PtNiCo$_{8}$Ir$_{2}$ (C2); BEEF-vdW (remark: doubtful: it includes the strain energy of another functional's geometry); energy of mixing ΔE$_{mix}$ (reference states: IrCo$_{4}$Ni and IrCo$_{4}$Pt, both in space group C2): 1.782 meV atom⁻¹